| Formula | System | Theory | Remark | Charge state with minimum formation energy at the GaN VBM [e] | Stable charge state for the Fermi level at the GaN conduction band minimum [e] |
|---|---|---|---|---|---|
| O_i at the SiO2/GaN interface for both polarities of GaN | 6.2 Å into the amorphous SiO2 from interface 1, the Ga face, (0001), of GaN against SiO2, bonded to 1 O + 1 Si at charge +1, bonded to 1 Ga + 1 Si at charge -2 | HISS | one site in one model; shallow levels aren't counted; its depth differs with its charge | 1 | -2 |